4H-SiC [P63mc], S on C's site next to Si on C's site, 4H polytype, charge +2, C1 symmetry, atom: the defect's Si, with 4 Si as neighbours by DFT (r2SCAN) -> highest single-atom vibrational wavenumber with all other atoms frozen 547 cm^-1, middle principal Einstein frequency of the atom with the rest of the lattice held fixed 531 cm^-1, Einstein wavenumber along the softest principal axis (all other atoms fixed) 485 cm^-1
θ-Al2O3 [No. 12], Si_Al-Si_Al complex, charge 0, Cs symmetry, atom: the other of the defect's two Si, with 4 O and 1 Si as neighbours by PBEsol at r²SCAN's lattice -> highest single-atom vibrational wavenumber with all other atoms frozen 543 cm^-1
h-BN, C_B-C_B complex, at the measured lattice, charge +1, C2v symmetry, atom: the other of the defect's two C, with 3 N as neighbours by DFT-PBEsol -> highest single-atom vibrational wavenumber with all other atoms frozen 1171 cm^-1
polar orthorhombic HfO2 [No. 29], C_O-La_Hf complex, charge +1, at a 4-fold site of O, C1 symmetry, atom: the defect's C, with 2 O, 3 Hf and 1 La as neighbours by DFT (r2SCAN) -> highest single-atom vibrational wavenumber with all other atoms frozen 785 cm^-1, middle principal Einstein frequency of the atom with the rest of the lattice held fixed 665 cm^-1, Einstein wavenumber along the softest principal axis (all other atoms fixed) 522 cm^-1